First-principles data

vdW-DF2 run on ZrTaMo14 in #65, He_{i}⁰ center, calculated in a cell of 32 atoms finished: DOS near EF (about ±0.4 eV) = 0.605 states/eV per atom
rVV10+SOC run on MnS2 in P-3m1, sheet, 2 layers finished: electron work function = 5.90 eV
MS-PBEl run on ZrIrCoZn in #216 (remark: doubtful: it includes the strain energy of another functional's geometry) finished: formation energy per atom = -0.47 eV atom⁻¹
M08-SO run on InBN2 in I-42d, C substituting for N, 1 in 16 (remark: doubtful) finished: calculated largest eigenvalue gap in the neighborhood of the Fermi level = 4.079 eV
TM run on ordered In0.75Al0.25As0.25Sb0.75 in #156, In_{Sb}⁰ center (site 3 of 3), calculated in a cell of 32 atoms finished: DOS near EF (about ±0.4 eV) = 0.160 states/eV per atom
rVV10 run on ScSiSe3 in #148, atomically thin sheet, 1-layer finished: hole effective mass mh* harmonically averaged over directions = 0.302 m_0
HSEsol run on La3Pt2NiSn3 in #189, (10-10) surface, thickness t = 13.1 Å finished: DOS near EF (about ±0.2 eV) = 0.407 states/eV per atom
r2SCAN+SOC run on bcc Au finished: DOS near EF (about ±0.4 eV) = 0.278 states/eV per atom
DFT (LDA) run on Mg2Cd2S3Se in Cm, neutral Mg vacancy (next to 4 S), 32-atom cell (remark: doubtful: the moment doesn't fit the electron count, so bands are partly filled on this k-mesh) finished: net spin magnetization integrated over the cell = 1.751 Bohr magnetons, maximum atom-resolved spin moment = 0.454 Bohr magnetons
LC-ωPBE run on ordered Na0.5Li0.5SnBr3 in #146 finished: calculated largest eigenvalue gap in the neighborhood of the Fermi level = 7.319 eV, calculated electronic gap between occupied and empty levels = 7.319 eV
DFT-PBEsol run on ordered Zn0.25Cd0.75SnAs1.5Sb0.5 in #1 finished: excess enthalpy over a mechanical mixture of C2 Cd2Sn2As3Sb and C2 Zn2Sn2As3Sb = 5.109 meV/atom
DFT-r2SCAN run on gamma-Ti3O5 in #15, F_{O} center (site 1 of 3), on 1 of 20 sublattice sites (remark: doubtful: the average over energy may be far from the value at the Fermi level itself, and can even change the other way) finished: DOS near EF (about ±0.4 eV) = 0.678 states/eV per atom